Computed values

monoclinic La₂Ru₂CGe₂ in C2/m, no. 12, S-for-C substitution (SC), 1 in 4; r²SCAN+SOC; electronic density of states near the Fermi level (within about 0.4 eV): 0.505 states/eV per atom
Pb5S2I6 in C2/m, sheet, 1 layer; r²SCAN+rVV10; cleavage energy E_cl: 0.3 J m-2
A15 Cr₃Ge, Mg-for-Ge substitution (MgGe), 1 in 8; r²SCAN+rVV10; electronic density of states near the Fermi level (within about 0.4 eV): 0.695 states/eV per atom
hexagonal Hf₆RuAl₂ in P6̄2m, no. 189; DFT-r2SCAN; electronic density of states near the Fermi level (within about 0.4 eV): 0.887 states/eV per atom